According to AM05, GeHfO4 (P-3m1, No. 164) (P3m1 ordering, 38% unlike pairs) (remark: doubtful: it includes the strain energy of another functional's geometry) has a total-energy difference E − E(ordered P-6m2) of 64.44 meV atom⁻¹.
At the PET-OMat-S (machine-learned potential) level, ordered Hf0.5Zr0.5N (Pmmn, No. 59) shows a total-energy difference E − E(ordered P-6m2) of -1.272 meV atom⁻¹.